DFT results

1. W₂MoCrC₃N in P1: hybrid DFT (HSE06) density of states within about 0.4 eV of the Fermi level 0.204 states/eV per atom
2. ScPd₄As₂ in P4₂/mnm: DFT-PBEsol density of states within about 0.4 eV of the Fermi level 0.587 states/eV per atom
3. NiCo₂Ge₂ in Pmma: SCAN+rVV10 density of states within about 0.4 eV of the Fermi level 0.617 states/eV per atom
4. Ta2WRu in Fm-3m, neutral Ru-on-W antisite, 32-atom cell: hybrid DFT (HSE06) density of states within about 0.4 eV of the Fermi level 0.284 states/eV per atom